Simulation summary

Task: estimate the PBEsol ΔSCF on HSE06 geometries result for a Si atom (bonded to 4 O at 1.53 to 1.69 Å; 1.5 Å from the defect's centre; 8.0 Å into the amorphous SiO2 from the interface) at an O dangling bond (backed by one Si) (charge -1; 7.5 Å into the amorphous SiO2 from the interface) in a stack of Si(001) with an overlayer of SiO₂ (model 4) (remark: atoms' shifts narrowly missed their lab check; one small model of the interface; the frozen core made Si's shifts 12% too large in test molecules).
Answer: core-level Si 2p binding-energy shift (relative to the same atom without the defect) -2.72 eV, initial-state part of the Si 2p shift (relative to the same atom without the defect) -2.63 eV and final-state (screening) part of the Si 2p shift (relative to the same atom without the defect) -0.09 eV